compound; symmetry; system; theory; remark; result; expt.
WC-type MoC; -; -; GGA-PBE; -; near-Fermi-level density of states (DOS, window half-width ≈ 0.4 eV) 0.227 states/eV per atom; -
tetragonal KCuMoN2; P-4m2, No. 115; -; r2SCAN+rVV10; -; near-Fermi-level density of states (DOS, window half-width ≈ 0.4 eV) 0.520 states/eV per atom; -
orthorhombic AuSn2(100) slab; Pbca, No. 61; 3.5 Å film; LDA; doubtful: it includes the strain energy of another functional's geometry; surface energy γ 0.76 J/m^2; -
Janus PtSSe; -; 2D sheet, 1 layer; LDA (VWN); -; theoretical band gap Eg 1.45 eV; -
Ge(111) slab; -; 16.6 Å film, hydrogen-capped; GGA-PBE; -; surface energy referenced to the bulk and molecular H2 0.277 J/m^2; -
Co2Cu; P-3m1; (10-10) surface, 6.4 Å film; MACE-MPA-0 (machine-learned potential); -; surface energy γ 2.20 J/m^2; -
monoclinic Al2SnSiO7; Cm, No. 8; -; r²SCAN; -; theoretical band gap Eg 3.81 eV; -
hexagonal SiC(10-10) slab; P6_3/mmc, No. 194; 4.9 Å film; non-SCC DFTB (tight binding); -; surface energy γ 1.44 J/m^2; SiC (hexagonal, P63mc): mean surface energy = 3 J/m²
HfTiSi2; Pmc21; (010) surface, 5.1 Å film; GGA-PBEsol; -; surface energy γ 2.58 J/m^2; -
trigonal Mg3Cd3S3Te2Se(10-10) slab; P31m, No. 157; 19.5 Å film; GGA-PBE; -; CBM depth below vacuum 4.37 eV; -
WMoN2; Pmm2; Sn substituting for Mo, 1 in 8; LAK; -; near-Fermi-level density of states (DOS, window half-width ≈ 0.4 eV) 0.511 states/eV per atom; -
As2Se3; -; neutral missing Se atom (site 1 of 2) in a sheet, 30-atom cell; GGA-PBE; -; valence band maximum below the vacuum level 5.10 eV; -
tetragonal LaPdGa3; I-4m2, No. 119; neutral missing Pd atom, 25-atom cell; LDA; -; near-Fermi-level density of states (DOS, window half-width ≈ 0.4 eV) 0.421 states/eV per atom; -
monoclinic GeSiO4(100) slab; P2_1, No. 4; 4.4 Å film; SevenNet-0+D3(BJ) (machine-learned potential); -; surface energy γ 0.56 J/m^2; -
white tin (Sn); -; (110) slab, 6.3 Å film; GGA-PBE; -; surface energy γ 0.58 J/m^2; Sn (I41/amd): mean surface energy = 0.68 J/m² (polycrystal)
tetragonal Ca2Pb3SnSb2; P-4m2, No. 115; -; GGA-PBE; doubtful: the cell and its end members may not have kept one structure; Ca2Pb3Sn3–Ca2Pb3Sb3 mixing energy (P-4m2 endmembers as reference) -3.707 meV per atom; -